Ba3SrI4Br4 [Pm, monoclinic] by r2SCAN -> average volume per atom 37.0 Å³/atom
Hf-Pt-Cu compound HfPtCu2 [P4/mmm, tetragonal] by r2SCAN -> average volume per atom 15.0 Å³/atom
Au-Ga compound Au4Ga3 [I4/mmm, tetragonal], on the lattice of Au4Al3 by PBEsol -> DOS within ~0.2 eV of EF 0.225 states/eV per atom
Ag-Cu-Al compound AgCu2Al [I-4m2, tetragonal] by PBEsol -> elastic stiffness c13 118.6 GPa, elastic stiffness c33 175.4 GPa, elastic stiffness c44 67.00 GPa, isotropically averaged Drude plasma energy 8.344 eV, bare in-plane plasma frequency ωp,ab 8.600 eV, Drude plasma energy ħω_p along the c axis 7.806 eV
Fe3Co4Ge [P4/mmm], at 8 GPa by r2SCAN (remark: without LO-TO splitting) -> highest-frequency Γ mode without LO–TO splitting 327 cm^-1
In6P3As2Sb [Pmm2, orthorhombic] by PET-MAD-S 1.6 (machine-learned potential) -> enthalpy of formation -0.33 eV atom⁻¹
A15 V3Al, +0.75% uniaxial strain along [110] by HSE06 -> calculated electronic band gap 0.00 eV [lab value: unstrained V3Al (A15, Pm-3n): band gap 0 eV (a metal, no gap)]
Mg2ScTi3C2Sn2 [Fmmm, orthorhombic] by PBEsol -> DOS within ~0.4 eV of EF 0.655 states/eV per atom, VRH shear modulus G 81.88 GPa, aggregate Young's modulus Y (VRH) 200.2 GPa, largest normal-mode wavenumber at the simulation cell's Brillouin-zone center 625.0 cm^-1, energy of mixing ΔE_mix (reference states: MgSc2CSn and MgTi2CSn, both in space group P4/mmm) 14.78 meV/atom, isotropic Poisson ratio (VRH) 0.222
SrZnSi (strontium zinc silicide) [P63/mmc, hexagonal] by HISS -> lowest optical phonon frequency at Γ (imaginary shown as negative) 91.77 cm^-1
LaCu2SnGe (lanthanum copper tin germanide) [I4mm, tetragonal] by AM05 -> DOS within ~0.2 eV of EF 0.305 states/eV per atom
infinite-layer SrCuO2, +1.5% uniaxial strain along [100] by PBEsol -> lowest optical phonon frequency at Γ (imaginary shown as negative) 145.9 cm^-1
Ba-Mg-Cu compound BaMg2Cu2 [I4/mmm, tetragonal] by PBEsol -> average volume per atom 22.7 Å³/atom
Ca-Ag-Ga compound CaAgGa3 [I-4m2, tetragonal] by PET-OMat-S (machine-learned potential) -> enthalpy of formation -0.35 eV atom⁻¹
CuZn2Al [I-4m2] by PET-OMat-S (machine-learned potential) -> elastic stiffness c44 4.88 GPa, isotropic Poisson ratio (VRH) 0.441, polycrystalline longitudinal sound velocity 4.060 km/s, polycrystalline shear wave velocity 1.321 km/s, Debye temperature from elastic constants 184.8 K
Ba-Ca-La-Ir compound BaCaLa2Ir [P4/mmm, tetragonal] by HSE06 -> calculated electronic band gap 0.00 eV
Ga8AsN7 [P3m1, trigonal] by PET-OMat-S (machine-learned potential) -> average volume per atom 13.0 Å³/atom